Al(CH₃CH(CH₃)O)(CH₃)(ads) on gamma-TiAl(110) (Al-terminated) by r²SCAN+rVV10//rev-vdW-DF2 (remark: the same calculation in rev-vdW-DF2 missed its lab check; the slab's lower magnetic state isn't used) -> energy of formation from Al(s), CH₄(g), H₂O(g) and H₂(g) 0.29 eV
gas-phase dissociative ionization e⁻ + PMe2(OtBu) → PMe(OtBu) + CH3⁺ + 2 e⁻ by B2GP-PLYP-D3(BJ)//ωB97X-D3(BJ) (remark: not checked against measurements) -> thermochemical threshold at 0 K 12.71 eV
an isolated pair of neutral O and Tl atoms, lowest electronic state found, spin-unrestricted by scalar-relativistic r²SCAN -> expectation value of the total spin-squared operator S² at r = 1.8 Å 0.76
reaction TiCp(NH)Cl* → Ti(HCl)CpN* on N/Ti-terminated TiN(100) by rev-vdW-DF2 (remark: this method puts whole depositions too far uphill) -> energy change of the surface reaction, each species adsorbed on its own 6.46 eV
Mo (space group Im3̄m), in shear on (110) along [1-11], other stresses relaxed by DFT (r2SCAN) -> shear modulus G at small strain 135 GPa
M-phase (P21/c) HfO₂ (111) film with 4 layers of metal ions and vacuum on both sides, bare by PBEsol on r²SCAN+rVV10 geometries (remark: not checked against measurements) -> surface energy (mean of both faces) 1.41 J/m2, ΔE_tot w.r.t. the bulk P21/c phase 532.8 meV per cation, magnitude of the vacuum-level step across the film 0.00 eV
Si-O bond-breaking reaction between the SiON model cluster Si(NHSiH₃)(OSiH₃)(OH)-OSiH₃ and water in aqueous solution, 3 further explicit waters, in pure water, associative path by ωB97M-V/C-PCM//B3LYP-D4 (remark: this method missed its lab check) -> relative Gibbs energy of the pre-reactive complex (25 °C, separated reactants as zero) 11.7 kJ/mol, free energy of intermediate 1 (adduct) at 25 °C with respect to the separated reactants 50.9 kJ/mol, G(INT2, adduct) − G(separated reactants) at 25 °C 91.6 kJ/mol, relative free energy ΔG of the adduct INT3 at 25 °C with the separated reactants as reference 74.7 kJ/mol, ΔGPC relative to isolated reactants (T = 25 °C) 29.4 kJ/mol
freestanding (001)-oriented film of θ-phase Al₂O₃ (C2/m, 6 cation layers thick), indexed on a 11.8 × 2.9 × 5.6 Å cell, 2×1 cell, with 1 × (O replaced by 2 F) on each face per 34 Å² cell by LDA on r²SCAN+rVV10 geometries (remark: not checked against measurements) -> surface energy (mean of both faces, relative to the crystal and free HF and H2O at 0 K) 0.85 J/m2, energy relative to the bulk α (corundum, R-3c) phase and free HF and H2O at 0 K 279.7 meV per cation, energy of the crystal that it was cut from relative to the bulk α (corundum, R-3c) phase 127.8 meV per cation, reaction energy relative to the bare film per O replaced by 2 F, consuming HF and releasing H₂O (negative if favorable) -3.809 eV, magnitude of the vacuum-level step across the film 0.00 eV
porous organosilicate glass (SiCOH) with two methyl groups to three Si (modelled as Si27C18O45H54), reaction Si-O + HCl → Si-Cl + H-O of one molecule with one Si-O bond, at one 1.61 Å bond picked as typical, with the attacked Si bonded to 4 O, and the leaving O to 2 Si at an angle of 149° to the bond, with the molecule beside it, before it reacts by r²SCAN+rVV10 (remark: the glass is a bond-switching model) -> q_Bader(attacked Si) 3.27 e, atoms-in-molecules (AIM) net charge of the leaving oxygen -1.65 e, Bader charge q of the Cl from the incoming molecule -0.38 e, AIM charge on the hydrogen atom being transferred 0.36 e
alpha-quartz SiO₂, Ge_Si-N_O pair, charge 0, C1 symmetry, local vibrational mode: the only one, an asymmetric Si-N-Ge stretch, in a phonon gap by DFT (r2SCAN) (remark: its lab check passed, but had no case like this) -> harmonic vibrational frequency 977 cm-1, harmonic LVM frequency (defect nitrogen as ¹⁵N instead of ¹⁴N) 953 cm-1, harmonic frequency with one ²⁸Si atom 1.72 Å from the defect's N replaced by ³⁰Si 971 cm-1
wurtzite AlN (space group P63mc), B on Al's site next to a vacancy of Al, charge -3, atom: B with 4 N at 1.50 to 1.76 Å, part of the defect by r²SCAN ΔSCF (remark: such values missed their lab check, which had only other elements) -> B 1s BE shift referenced to the boron-on-aluminum defect with charge 0 -1.77 eV, initial-state component of the B 1s XPS chemical shift, referenced to boron substituting for aluminum in the 0 charge state -1.80 eV, core-hole screening contribution to the B 1s binding-energy shift with respect to substitutional B_Al with charge 0 0.03 eV
CHOH on Ru(0001) at an initial Cp coverage of 1.9 nm⁻², 1.59 nm² cell by optB88-vdW//rev-vdW-DF2 (remark: the same calculation in rev-vdW-DF2 missed its lab check on clean surfaces; an adsorbed state may be short-lived) -> ΔEf (vs. CH₄(g), H₂O(g), H₂(g)) 1.21 eV
clean Cu(111) surface, C atom (in C6H16NSi; bonded to 3 H and C; one of 4 alike) of reacted SiH3(NiPr2) (split into C6H16NSi (on Cu) and H (on Cu)), coverage 1.14 per nm² by r²SCAN ΔSCF on r²SCAN+rVV10 geometries (remark: not checked against measurements; other products may be lower; the hole is probably overscreened in this small cell; a charge-transfer final state, so the main line may lie higher) -> chemical shift of the carbon 1s binding energy relative to C with 3 H and one C as neighbours in SiH₃(NiPr₂) vapour after adding the work function of the surface without adsorbate -0.13 eV, final-state relaxation component of the C 1s chemical shift referenced to C bonded to 3 H and C in the free SiH₃(NiPr₂) molecule after adding the work function of the surface without the adsorbate -1.03 eV
gaseous WOI, name: iodooxotungsten by r²SCAN-D4//ωB97X-D3(BJ) (remark: not checked against measurements; probably a little low, as the bonds to iodine come out too short) -> VEA 1.50 eV
the reaction CH3CHC* → CH2CHC* + H* on Ni/Si-terminated NiSi(010) (axes b < a < c) by harmonic transition-state theory on RPBE//rev-vdW-DF2 -> log10 of the forward rate constant in s⁻¹ at 200 °C 2.6, log10 of the forward rate constant in s⁻¹ at 300 °C 4.3, log10 of the forward rate constant in s⁻¹ at 400 °C 5.5, log10 of the backward rate constant in site⁻¹ s⁻¹ at 300 °C and unit coverages 3.9
capacitor at V = 0 (film: wurtzite AlN (0001), both electrodes: CoAl (001) with Co termination), 8 cation planes thick, CsCl-type CoAl strained to fit the film, abrupt single-domain model by PBEsol on r²SCAN+rVV10 geometries (remark: not checked against measurements) -> out-of-plane E-field in the film (negative if depolarizing) -3.0 MV/cm
the gas-phase reaction ZnMe(tBu) → ZnMe + tBu by a collision-limit estimate on CCSD(T)//PBE0-D3(BJ) (remark: not checked against measurements) -> log10 of an upper bound on the high-pressure rate constant in s⁻¹ at 200 °C -10.7, log10 of an upper bound on the high-pressure rate constant in s⁻¹ at 300 °C -5.5, log10 of an upper bound on the high-pressure rate constant in s⁻¹ at 400 °C -1.8
Al(CH₃)₂Cl₂ on the mixed aluminum/cobalt-terminated CoAl (110) surface by RPBE//rev-vdW-DF2 (remark: the same calculation in rev-vdW-DF2 missed its lab check; a bond is so stretched that an adsorbate may be little more than its pieces; a pose with a barely broken bond is lower; some starts fell apart, so it may be short-lived) -> energy of formation from Al(s), CH₄(g), HCl(g) and H₂(g) -1.31 eV
bond scission in a free WF₂(NH₂) molecule to form WF₂ and NH₂ by r²SCAN-D4//ωB97X-D3(BJ) (remark: not checked against measurements; a ground state's spin is unsure) -> BDE at 0 K 4.14 eV
Bi₈Pt₅I₃ (space group C2/m), r2SCAN structure, axes b < c < a by r²SCAN + Boltzmann transport with a constant mean free path (remark: this method missed its lab check; without dispersion, so weakly bound layers or chains may lie too far apart; so anisotropic that a polycrystal's value can lie far from the mean) -> Hall carrier density at 295 K from the absolute value of the average Hall coefficient 0.292 ×10²² cm⁻³, Hall mobility at 295 K normalized to a 1 nm mean free path 4.20 cm²/(V s)
one Mo atom on free-standing graphene with a single C vacancy, at 4% biaxial tension by HSE06+rVV10 on r²SCAN+rVV10 geometries (remark: not checked against measurements; leaving the opening costs more) -> activation energy for penetration of the sheet from the site where it lands 2.57 eV
β-Si3N4(0001) with 6.0 OH and 6.0 NH per nm², reaction O-H* + Ru(tmm)(CO)3 → O-Ru(CO)3(tmm·H)* (Ru(tmm)(CO)3 = tricarbonyl(trimethylenemethane)ruthenium) at a full inhibitor layer of bis(dimethylamino)dimethylsilane (bound by SiMe2(NMe2)2 + H* → SiC4H12N* + C2H7N; 2.0 per nm²), less one molecule per cell,, 1.50 nm² cell, gas at 10 Pa by transition-state theory on ωB97M-V//r²SCAN+rVV10 (remark: not checked against measurements; the product can fall back, so it assumes a further step that takes 1 s; the slab has a lower form; with estimated vibrations) -> log₁₀ of the net reaction rate per surface site (s⁻¹) at 150 °C, side reactions ignored -10.1, log₁₀ of the net reaction rate per surface site (s⁻¹) at 250 °C, side reactions ignored -9.4, log₁₀ of the net reaction rate per surface site (s⁻¹) at 350 °C, side reactions ignored -10.1
BN (space group F4̄3m), V_B center, charge 0, spin 3/2, about Td symmetry, nucleus: B with 4 N at 1.52 to 1.58 Å, 1.52 Å from the atom with the most spin, mean of 12 alike by r²SCAN on HSE06 geometries (remark: in a test radical the isotropic part was over 25% off the all-electron value) -> isotropic ¹¹B hyperfine coupling constant -6.67 MHz, dipolar hyperfine coupling T of ¹¹B (A∥ = a_iso + 2T) 0.96 MHz
gaseous bis(dimethylamino)silane (SiH2(NMe2)2), C atom (bonded to 3 H and N; one of 4 alike), isolated molecule by r²SCAN+rVV10 -> shortest C–H bond length 1.09 Å, maximum C–H bond length 1.10 Å, length of the C–N bond 1.45 Å